Simulation summary

crystal	space group	functional	result
Cs2Hg2SnBr4	I4/mmm	r2SCAN+rVV10	D(EF) with spin-orbit interaction 0.05 per eV per atom
La2CuAg3Sn4	P-4m2	r2SCAN	D(EF) with spin-orbit interaction 0.37 per eV per atom
Rb5Hg2F12	C2/m	r2SCAN	D(EF) with spin-orbit interaction 0.22 per eV per atom
Ta2Pd3Pt4	C2/m	r2SCAN	D(EF) with spin-orbit interaction 0.53 per eV per atom
Cr2IrAl2B2	Cmmm	r2SCAN	D(EF) with spin-orbit interaction 0.27 per eV per atom; E_coh with spin-orbit coupling 5.29 eV atom⁻¹
Hf6IrSn2	P-62m	r2SCAN	D(EF) with spin-orbit interaction 0.63 per eV per atom
HfTiNbPt	P4mm	r2SCAN	D(EF) with spin-orbit interaction 0.79 per eV per atom; E_coh with spin-orbit coupling 6.10 eV atom⁻¹
La8Si3Sb3	C2	r2SCAN+rVV10	D(EF) with spin-orbit interaction 0.99 per eV per atom
TaMo2Se4S2	R3m	r2SCAN+rVV10	D(EF) with spin-orbit interaction 0.25 per eV per atom
PdTi3Te6	R-3	r2SCAN	D(EF) with spin-orbit interaction 0.50 per eV per atom
Pa2Fe2Ge2C	C2/m	r2SCAN	D(EF) with spin-orbit interaction 0.44 per eV per atom
TaRh9Sn2	P4/mmm	r2SCAN	D(EF) with spin-orbit interaction 0.68 per eV per atom
Pd2AuZn	I4/mmm	r2SCAN	D(EF) with spin-orbit interaction 0.26 per eV per atom
Ca5Sn3O	I4/mcm	r2SCAN	D(EF) with spin-orbit interaction 0.44 per eV per atom
Y4PtIn	F-43m	r2SCAN	D(EF) with spin-orbit interaction 0.83 per eV per atom
LiPdPtGa	I-4m2	r2SCAN	D(EF) with spin-orbit interaction 0.20 per eV per atom